Within r²SCAN+rVV10, the lithium zinc scandium sulfide LiZn3Sc2S6 (#160) is found to have a ρ of 3.62 g cm⁻³, a cohesion energy of 4.30 eV atom⁻¹ and a density of states at the Fermi energy of 0.136 per eV per atom.
Within r²SCAN+U, the yttrium nickel oxide Y3NiO6 (#148) is found to have a ρ of 5.22 g cm⁻³ and an energy relative to competing phases of 74 meV atom⁻¹.
the calcium niobium sulfide Ca6Nb5S16 (#8) (spin-unpolarized) was studied in r²SCAN, where its ρ equals 3.44 g cm⁻³, its cohesion energy equals 5.08 eV atom⁻¹ and its density of states at the Fermi energy equals 0.616 per eV per atom.
the Mg-Au-Al compound Mg3Au2Al5 (#15) was studied in GGA-PBEsol, where its ρ equals 5.42 g cm⁻³ and its density of states at the Fermi energy equals 0.06 per eV per atom.
Within r²SCAN, Lu2Fe3CoSi4 (C222) is found to have a ρ of 7.82 g cm⁻³, a cohesion energy of 5.18 eV atom⁻¹ and a density of states at the Fermi energy of 0.435 per eV per atom.
Within r²SCAN+rVV10, the bismuth gallium oxide BiGaO2 (#2) is found to have a ρ of 8.10 g cm⁻³, an energy relative to competing phases of 93 meV atom⁻¹, a cohesion energy of 4.36 eV atom⁻¹ and a density of states at the Fermi energy of 0.06 per eV per atom.
Within r²SCAN+rVV10, the lanthanum bismuth scandium oxide LaBi2ScO6 (#1) is found to have a ρ of 7.87 g cm⁻³, an energy relative to competing phases of 43 meV atom⁻¹ and a cohesion energy of 5.64 eV atom⁻¹.
Sc2SnSiSe6 (#2) was studied in r²SCAN+rVV10, where its ρ equals 4.48 g cm⁻³, its energy relative to competing phases equals 22 meV atom⁻¹ and its cohesion energy equals 4.50 eV atom⁻¹.
Within r²SCAN, the tungsten molybdenum nitride WMo2N (#12) is found to have a ρ of 12.49 g cm⁻³, a cohesion energy of 6.20 eV atom⁻¹ and a density of states at the Fermi energy of 0.505 per eV per atom.
the yttrium titanium fluoride Y4TiF16 (#2) was studied in r²SCAN+rVV10, where its ρ equals 4.18 g cm⁻³.
As measured, Ti2O (hexagonal, P-3m1) has a density of 5 g/cm³ (X-ray density). Within r²SCAN, the titanium oxide Ti2O (#136) is found to have a ρ of 5.06 g cm⁻³, an energy relative to competing phases of 59 meV atom⁻¹, a cohesion energy of 6.00 eV atom⁻¹ and a density of states at the Fermi energy of 0.57 per eV per atom.
Within r²SCAN+rVV10, MgNiGe3As4 (#156) is found to have a ρ of 5.29 g cm⁻³, an energy relative to competing phases of 191 meV atom⁻¹, a cohesion energy of 3.53 eV atom⁻¹ and a density of states at the Fermi energy of 0.33 per eV per atom.
the lithium niobium molybdenum boride LiNbMoB6 (#194) was studied in r²SCAN, where its ρ equals 5.56 g cm⁻³, its energy relative to competing phases equals -77 meV atom⁻¹, its cohesion energy equals 6.25 eV atom⁻¹ and its density of states at the Fermi energy equals 0.06 per eV per atom.
Within r²SCAN+rVV10, the chromium tin phosphide CrSn3P4 (#2) is found to have a ρ of 5.38 g cm⁻³, an energy relative to competing phases of 88 meV atom⁻¹, a cohesion energy of 3.66 eV atom⁻¹ and a density of states at the Fermi energy of 0.27 per eV per atom.
Within r²SCAN+U, NiGe2O5 (#2) is found to have a ρ of 6.16 g cm⁻³ and an energy relative to competing phases of 57 meV atom⁻¹.
Dy2PdGeO6 (#115) was studied in r²SCAN, where its ρ equals 8.00 g cm⁻³ and its energy relative to competing phases equals 69 meV atom⁻¹.
Within r²SCAN, In2WO3 (P-1) is found to have a ρ of 7.40 g cm⁻³, an energy relative to competing phases of 70 meV atom⁻¹ and a cohesion energy of 5.05 eV atom⁻¹.
ScAs3S6 (#146) was studied in r²SCAN+rVV10, where its ρ equals 2.92 g cm⁻³, its energy relative to competing phases equals 78 meV atom⁻¹ and its cohesion energy equals 3.79 eV atom⁻¹.
Co2GeB (#187) was studied in r²SCAN, where its ρ equals 8.05 g cm⁻³, its cohesion energy equals 4.80 eV atom⁻¹ and its density of states at the Fermi energy equals 0.352 per eV per atom.
Within r²SCAN+rVV10, Ga3S7 (P21) is found to have a ρ of 3.00 g cm⁻³, an energy relative to competing phases of 42 meV atom⁻¹ and a cohesion energy of 3.63 eV atom⁻¹.
Within SCAN, the copper oxide Cu3O4 (#225) is found to have a ρ of 4.87 g cm⁻³ and a density of states at the Fermi energy of 0.26 per eV per atom.
When GeTeSe (β) is measured, the density is 5.2 g/cm³ (after shock compression). Within r²SCAN+rVV10, GeTeSe (#10) is found to have a ρ of 5.06 g cm⁻³, an energy relative to competing phases of 116 meV atom⁻¹, a cohesion energy of 3.15 eV atom⁻¹ and a density of states at the Fermi energy of 0.36 per eV per atom.
the Ti-Mn-Al compound Ti5Mn4Al (#83) was studied in r²SCAN, where its ρ equals 5.70 g cm⁻³, its cohesion energy equals 4.18 eV atom⁻¹ and its density of states at the Fermi energy equals 0.676 per eV per atom.
Within r²SCAN+U, CoGa2TiO6 (Pnnm) is found to have a ρ of 5.44 g cm⁻³.